Within PET-OMat-S (machine-learned potential), AuCuSn₂ (space group P3̄m1) is found to have a shear modulus (Hill average) of 28.75 GPa, a Young's modulus (Hill average) of 76.41 GPa, an elastic constant C11 of 102.3 GPa, an elastic constant C12 of 56.25 GPa, an elastic constant C13 of 54.71 GPa and an elastic constant C33 of 139.5 GPa. The (001) surface of SnGeO4 (space group I41/a) (10.7 Å film) was studied in PBE, where its electron affinity equals 6.37 eV. Within r²SCAN, a two-dimensional (2D) nanosheet of SnGeO₂ is found to have an electron affinity of 2.76 eV. the W₃Mo₂(110) surface (space group I4/mmm) (6.7 Å film) was studied in EAM (force field), where its surface energy equals 2.41 J/m². YScAl₂N₄ (space group R3̄m) was studied in PBEsol, where its formation energy equals -1.52 eV per atom. the LiCuH₂(110) surface (space group I4̄2d) (9.0 Å film) was studied in PBE+D3(BJ), where its electron affinity equals 2.58 eV. Al₆SbAs₅ (space group P31m) was studied in PBEsol, where its theoretical band gap equals 1.30 eV. Within r²SCAN, the (11-20) surface of In2PSb (space group P3m1) (8.9 Å film) is found to have an ionization potential of 5.16 eV.